DFT results

triclinic SnI<sub>3</sub>Cl<sub>3</sub> [No. 2] / r2SCAN+rVV10 with independent particles and HSE06's gap, at 589 nm / Δn at 589 nm (for hν < direct E<sub>g</sub>) 0.792 / index of refraction at λ = 589 nm (if hν is below the direct bandgap) 2.54
trigonal Ba<sub>2</sub>MgMoN<sub>4</sub> [No. 152] / r2SCAN with independent particles and HSE06's gap, at 589 nm / Δn at 589 nm (for hν < direct E<sub>g</sub>) 0.048 / index of refraction at λ = 589 nm (if hν is below the direct bandgap) 2.45
orthorhombic RbTi<sub>2</sub>O<sub>2</sub>F<sub>5</sub> [No. 25] / r2SCAN with independent particles and HSE06's gap, at 589 nm / Δn at 589 nm (for hν < direct E<sub>g</sub>) 0.390 / index of refraction at λ = 589 nm (if hν is below the direct bandgap) 1.70
trigonal rubidium tellurite (Rb<sub>2</sub>TeO<sub>3</sub>) [No. 147] / r2SCAN with independent particles and HSE06's gap, at 589 nm / Δn at 589 nm (for hν < direct E<sub>g</sub>) 0.098 / index of refraction at λ = 589 nm (if hν is below the direct bandgap) 1.74
cubic ordered BaHf<sub>0.5</sub>Ti<sub>0.5</sub>O<sub>3</sub> [No. 225] / r2SCAN with independent particles and HSE06's gap, at 589 nm / Δn at 589 nm (for hν < direct E<sub>g</sub>) 0.000 / index of refraction at λ = 589 nm (if hν is below the direct bandgap) 2.20
monoclinic Na<sub>3</sub>InSiS<sub>4</sub> [No. 4] / r2SCAN with independent particles and HSE06's gap, at 589 nm / Δn at 589 nm (for hν < direct E<sub>g</sub>) 0.092 / index of refraction at λ = 589 nm (if hν is below the direct bandgap) 2.25
monoclinic ordered SnBr<sub>1.75</sub>Cl<sub>0.25</sub> [No. 6] / r2SCAN+rVV10 with independent particles and HSE06's gap, at 589 nm / Δn at 589 nm (for hν < direct E<sub>g</sub>) 0.135 / index of refraction at λ = 589 nm (if hν is below the direct bandgap) 2.50
trigonal Rb<sub>6</sub>(TeO<sub>3</sub>)TeF<sub>2</sub> [No. 156] / r2SCAN with independent particles and HSE06's gap, at 589 nm / Δn at 589 nm (for hν < direct E<sub>g</sub>) 0.072 / index of refraction at λ = 589 nm (if hν is below the direct bandgap) 1.87
sulvanite-type copper tantalum sulfide / r2SCAN with independent particles and HSE06's gap, at 589 nm / Δn at 589 nm (for hν < direct E<sub>g</sub>) 0.000 / index of refraction at λ = 589 nm (if hν is below the direct bandgap) 2.62
rhombohedral La<sub>4</sub>Ge<sub>3</sub>S<sub>12</sub> [No. 161] / r2SCAN+rVV10 with independent particles and HSE06's gap, at 589 nm / Δn at 589 nm (for hν < direct E<sub>g</sub>) 0.004 / index of refraction at λ = 589 nm (if hν is below the direct bandgap) 2.67
orthorhombic ordered Hg<sub>0.5</sub>Cd<sub>0.5</sub>TiO<sub>3</sub> [No. 31] / r2SCAN with independent particles and HSE06's gap, at 589 nm / Δn at 589 nm (for hν < direct E<sub>g</sub>) 0.003 / index of refraction at λ = 589 nm (if hν is below the direct bandgap) 2.57
orthorhombic Cs<sub>2</sub>Ni<sub>3</sub>S<sub>4</sub> [No. 69] / r2SCAN+rVV10 with independent particles and HSE06's gap, at 589 nm / Δn at 589 nm (for hν < direct E<sub>g</sub>) 0.200 / index of refraction at λ = 589 nm (if hν is below the direct bandgap) 2.58
orthorhombic NaCuS [No. 62] / r2SCAN+rVV10 with independent particles and HSE06's gap, at 589 nm / Δn at 589 nm (for hν < direct E<sub>g</sub>) 0.666 / index of refraction at λ = 589 nm (if hν is below the direct bandgap) 2.29
monoclinic Hg<sub>3</sub>Ge<sub>3</sub>Si<sub>5</sub>O<sub>17</sub> [No. 5] / r2SCAN with independent particles and HSE06's gap, at 589 nm / Δn at 589 nm (for hν < direct E<sub>g</sub>) 0.608 / index of refraction at λ = 589 nm (if hν is below the direct bandgap) 2.04
defect chalcopyrite HgAl<sub>2</sub>Se<sub>4</sub> [No. 82] / r2SCAN+rVV10 with independent particles and HSE06's gap, at 589 nm / Δn at 589 nm (for hν < direct E<sub>g</sub>) 0.085 / index of refraction at λ = 589 nm (if hν is below the direct bandgap) 2.74
triclinic SbOF<sub>3</sub> [No. 2] / r2SCAN+rVV10 with independent particles and HSE06's gap, at 589 nm / Δn at 589 nm (for hν < direct E<sub>g</sub>) 0.101 / index of refraction at λ = 589 nm (if hν is below the direct bandgap) 1.64